Calculated properties

Mg2BiVO6 [Pnma]; DFT-PBE; length of lattice vector a: 12.42 Å; b: 5.508 Å; c lattice constant: 7.991 Å
HfGeO4 [I41/a], (101) surface, 8.8 Å film; HSE06@PBE; electron affinity (EA): 2.41 eV
Ca12N4AsP3 [Pm]; mBJ; CBM effective mass: 0.58 m_e
GST124 [R-3m], neutral Ge vacancy defect (VGe), supercell size: 28 atoms; optB88-vdW; density of states N(E) averaged over approximately E_F ± 0.4 eV: 0.462 states/eV per atom
Cd3HgS3Se [P3m1]; PET-OMat-S+D3(BJ) (machine-learned potential); bulk modulus: 55 GPa
WReCo2P2 [Pmn21], (100) face, film 5.7 angstroms in thickness; DFT-PBEsol (remark: doubtful: it includes the strain energy of another functional's geometry); surface energy σ: 2.68 J/m^2
Hg2STe [R3m], (11-20) face, film 4.4 angstroms in thickness; AM05; surface energy σ: 0.17 J/m^2
TiCuAl2 [P4/mmm], neutral Cu vacancy defect (VCu), supercell size: 32 atoms; DFT-PBEsol; mean outward relaxation of the nearest neighbours around the defect: -0.036 Å; displacement d_max of the most displaced host atom: 0.069 Å
ZrAlB4 [Pmmm], Cd replacing Al (CdAl), +1% biaxial strain in the (001) plane ({10-10} of the parent hexagonal lattice), 25% Cd doping; DFT (LDA); density of states N(E) averaged over approximately E_F ± 0.4 eV: 0.166 states/eV per atom
La3Ga [Pm-3m], (111) face, film 5.7 angstroms in thickness; MACE-MPA-0 (machine-learned potential); surface energy σ: 0.58 J/m^2
niobium diarsenide [C2/m], (100) face, film 16.4 angstroms in thickness; DFT-PBE; surface energy σ: 1.41 J/m^2
HfZr5N8 [I-4]; PET-OMat-S (machine-learned potential); bulk modulus: 123 GPa
Hf4CN3 [C2/m]; DFT (LDA); density of states N(E) averaged over approximately E_F ± 0.4 eV: 0.254 states/eV per atom
Heusler Co2FeSi, Ni replacing Fe (NiFe), substituted fraction x = 1/8; r2SCAN+rVV10; M_tot per cell: 42.66 μB; maximum site-projected spin moment: 3.008 μB
monoclinic Cr3Se4, (001) face, film 11.4 angstroms in thickness; DFT-PBE; electron work function: 4.85 eV
SrAg4PSb [R3m]; DFT-PBEsol; length of lattice vector a: 4.549 Å; c lattice constant: 24.39 Å
ScInN2 [C2/m]; DFT-PBE; computed band gap: 1.49 eV
GeSi2N4 [P21/m], (010) face, film 5.9 angstroms in thickness; PET-OMAD-S (machine-learned potential); surface energy σ: 2.47 J/m^2
Mg3S2Te [P31m]; DFT-PBEsol (remark: doubtful); directionally averaged hole effective mass (harmonic mean): 0.982 m_e
ZrTiO4 [I41/a]; SevenNet-l3i5 (machine-learned potential); V/N: 11.1 Å^3/atom
RhCo [R-3m], (11-20) surface, 5.2 Å film; DFT-PBEsol; density of states N(E) averaged over approximately E_F ± 0.2 eV: 1.438 states/eV per atom; spin polarization around the Fermi energy: -24.81 %; maximum site-projected spin moment: 1.981 μB
MoSeTe, neutral Te vacancy defect (VTe) (site 2 of 2) in a sheet, supercell size: 36 atoms; DFT (r2SCAN); thickness excluding van der Waals radii: 3.960 Å; mean outward relaxation of the nearest neighbours around the defect: 0.128 Å; displacement d_max of the most displaced host atom: 0.181 Å
TiWSi4 [F222]; DFT-PBE; density of states N(E) averaged over approximately E_F ± 0.2 eV: 0.330 states/eV per atom
delafossite PdCoO2, neutral O vacancy defect (VO), supercell size: 28 atoms, reference: pure elements; DFT-PBEsol (remark: doubtful); defect formation enthalpy ΔH_f: 3.24 eV
Ti2CuAl [Cmmm]; EAM (force field); G_VRH: 34.83 GPa; E_VRH: 93.77 GPa; Voigt-Reuss-Hill Poisson ratio ν_VRH: 0.346
TaNbCN [R3m], neutral interstitial O atom (O_i), supercell size: 28 atoms, reference: pure elements; DFT-PBE (remark: doubtful: it includes the strain energy of another functional's geometry); defect formation enthalpy ΔH_f: 0.81 eV
L12 PdPt3; AM05 (remark: doubtful: it includes the strain energy of another functional's geometry); formation energy per atom: 0.00 eV per atom
Fe4Co [C2/m]; DFT-PBEsol (remark: doubtful); V/N: 10.0 Å^3/atom
Zn3Al2S6 [R3]; DFT-PBE; computed maximum gap around the Fermi energy: 2.923 eV; computed energy separation between the highest filled and lowest empty states: 2.923 eV
SnMgO2 [P21/m], (010) face, film 3.5 angstroms in thickness; PBE+D3(BJ); computed band gap: 1.71 eV
frankdicksonite (barium fluoride), (111) face, film 10.8 angstroms in thickness; DFT-PBE; average nearest-neighbor distance: 2.682 Å; film thickness t from the outermost nuclear positions: 8.845 Å; shortest nearest-neighbor distance: 2.677 Å
MgCdTe2 [I-42d], (110) face, film 9.1 angstroms in thickness; PBE+D3(BJ); valence band maximum below the vacuum level: 5.59 eV